{"formula": "Al(C2H5)2(dmap) adsorbed on Al-terminated Ni2Al3(10-11)", "case": "dmap: 1-dimethylamino-2-propoxide", "xc": "rev-vdW-DF2", "change in zero-point vibrational energy (ZPVE) upon adsorption [eV]": -0.01, "net charge of the adsorbed species by Bader analysis [e]": -0.67, "adsorption-induced work function shift Δφ for a surface area of 1.93 nm² per adsorbate [eV]": -0.54, "highest adsorbate normal-mode frequency (harmonic approximation) [1/cm]": 3028}
{"formula": "NO adsorbed on η2-CuAl(001) terminated by Al and Cu (axes b < c < a)", "xc": "rev-vdW-DF2", "change in zero-point vibrational energy (ZPVE) upon adsorption [eV]": 0.04, "net charge of the adsorbed species by Bader analysis [e]": -2.19, "adsorption-induced work function shift Δφ for a surface area of 1.23 nm² per adsorbate [eV]": 0.23, "highest adsorbate normal-mode frequency (harmonic approximation) [1/cm]": 674}